First-principles data

With PBEsol, we obtain for Fe on C's site in 3C-SiC in F-43m (charge +2, 2 unpaired electrons, Fe relaxed off the site, like an interstitial beside a vacancy) (remark: from a small supercell, whose images affect the defect strongly; rough, as it relaxed to another structure than r2SCAN's; that move may be an artifact of one k-point; rough, as its distortion may be an artifact of one k-point) a distance from Fe to Si (the 7th nearest Si among the neighbors of Fe and of its starting site) of 3.58 Å.